Simulation summary

## germanium (Ge), nickel at a substitutional site
r²SCAN results
closest nickel–germanium distance, charge state 0: 2.25 Å
Ni displacement from the ideal lattice site, charge state 0: 0.16 Å
closest nickel–germanium distance, charge state -1: 2.24 Å
Ni displacement from the ideal lattice site, charge state -1: 0.10 Å
closest nickel–germanium distance, charge state -2: 2.22 Å
Ni displacement from the ideal lattice site, charge state -2: 0.04 Å